First-principles data

Formula & Space group & Method & Redness a* less yellowness b* \\
\hline
HfNb$_2$C$_3$ & P-3m1 & r2SCAN meta-GGA & 8.2 \\
Mg$_4$In$_3$ & Immm & r2SCAN meta-GGA & -1.9 \\
HfZr$_2$C$_2$ & Fddd & r2SCAN meta-GGA & -2.1 \\
ThSn$_2$ & Cmcm & r²SCAN+rVV10 & -2.0 \\
LiLa$_3$Se$_4$ & Pm-3m & r²SCAN+rVV10 & -9.3 \\
MnFeAl & P4/nmm & r²SCAN+rVV10 & -3.5 \\
BaPdGa & P2$_1$3 & r2SCAN meta-GGA & -13.7 \\
Cr$_3$MnGa$_2$ & P4mm & r2SCAN meta-GGA & -6.6 \\
NiAs-type CrSb & P6$_3$/mmc & r2SCAN meta-GGA & -3.5 \\
B1 TbSb & - & r2SCAN meta-GGA & -0.1 \\
CaHg$_2$Bi & I4/mmm & r2SCAN meta-GGA & -2.3 \\
δ′-NbN & P63/mmc & r2SCAN meta-GGA & 5.9 \\
La3BiTe2 & P-3m1 & r2SCAN meta-GGA & 6.2 \\
Fe$_2$Co$_3$Al & P-3m1 & r2SCAN meta-GGA & -0.6 \\
BaCdGa$_3$ & I-4m2 & r2SCAN meta-GGA & 0.4 \\
MgZrGa$_2$ & P4/mmm & r2SCAN meta-GGA & 3.7 \\
Mg$_2$Rh$_4$GaGe & P4/mmm & r2SCAN meta-GGA & -3.6 \\
Hf2CuGe4 & Cmcm & r2SCAN meta-GGA & -5.7 \\